Computed values

Mg3Ag5 [C222] by EAM (force field) (remark: doubtful: it relaxed to a cell whose proportions differ from the given one's by over 8%) -> bulk modulus B 74 GPa
NiIn3 [C2/m] by vdW-DF-cx -> calculated bandgap energy 0.00 eV
wurtzite BeSe, (11-20) surface, film thickness 7.3 Å by HSE03 -> calculated bandgap energy 3.94 eV [lab value: bulk BeSe (adamantine, F-43m): band gap 4.3 eV (300 K)]
MoSi2C3 [Imm2], (010) surface, film thickness 19.3 Å by LDA -> mean density of states in a window of roughly ±0.2 eV centred on EF 0.391 states/eV per atom
SnGeO4 [Pmn2_1], indium-for-tin substitution (In_Sn), 1 of 4 replaced by PBEsol -> calculated largest gap near EF 1.111 eV, calculated E_gap (HOMO-LUMO) 0.000 eV
Nb2CP [P6_3/mmc] by PBEsol -> volume 13.3 Å³ per atom
Sc3In2N5 [I4/mmm], (110) surface, film thickness 6.8 Å by PBEsol -> surface formation energy 1.11 J/m²
zinc-blende SiGe [F-43m] by PBE0@PBE -> calculated minimum vertical band gap 3.142 eV
Ga3PAs2 [Pmn2_1], (100) surface, film thickness 5.9 Å by PBEsol -> surface formation energy 0.79 J/m²
α-cristobalite SiO2 [P4_12_12], neutral vacancy on the silicon sublattice (V_Si), in the silicon-rich limit, using a cell of 24 atoms by PBEsol -> energy of formation 16.04 eV
cubic AlP, (110) surface, film thickness 11.6 Å by r²SCAN+D3(BJ) -> calculated minimum vertical band gap 1.962 eV [lab value: bulk AlP (zincblende, F-43m): smallest direct gap 3.63 eV (4 K, optical)]
CoPd [P-3m1] by vdW-DF2 -> mean density of states in a window of roughly ±0.2 eV centred on EF 0.780 states/eV per atom, average band velocity magnitude at EF 3.976 10⁵ m/s, spin polarization around the Fermi energy -58.35 %, largest on-site spin moment 1.764 μB [lab value: CoPd (phase not stated): ordered moment 2 μB (for Co, neutron diffraction)]
SnGe [Pm], phosphorus-for-germanium substitution (P_Ge) (next to 2 Ge and 2 Sn), x_P = 6.25% by LDA -> mean density of states in a window of roughly ±0.4 eV centred on EF 0.112 states/eV per atom
WTiMoS6 [Cm], nanosheet, 1 ML by optB88-vdW -> E_vac − E_CBM 6.01 eV
Ta2O5 [Pbam] by r2SCAN -> average electron effective mass 0.74 mₑ
SnSi2Ge3 [Cm], neutral tin on the germanium site (Sn_Ge) (next to 2 Si and 2 Sn), supercell of 30 atoms by HSE06@PBE -> calculated largest gap near EF 0.706 eV, calculated E_gap (HOMO-LUMO) 0.706 eV